First-principles data

Crystal  Case  Functional  Remark  ⁶⁷Zn nuclear quadrupole coupling constant C_Q (mean absolute value, 16 sites with Zn in that position) [MHz]  Lower end of the range of ⁶⁷Zn C_Q magnitudes across 16 sites occupied by zinc [MHz]  Unsigned ⁶⁷Zn QCC (C_Q), max. over 16 Zn sites [MHz]  1σ variation over 16 Zn sites in the unsigned ⁶⁷Zn NMR quadrupolar coupling C_Q [MHz]  Mean ⁶⁷Zn abs(C_Q), 11 sites bonded to 3 O and 1 H [MHz]  Mean ⁶⁷Zn abs(C_Q), 4 sites bonded to 4 O and 1 H [MHz]
amorphous In-Zn oxide (In:Zn = 2:1)  nearest metal to an H on metal at interstitial H (charge -1)  DFT-r2SCAN  such values missed their lab check; a learned potential made the glass; some sites may ionize in a larger cell; some sites include a lasting rearrangement of the glass; most sites probably have a lower form  18.9  9.1  27.1  4.4  19.5  17.1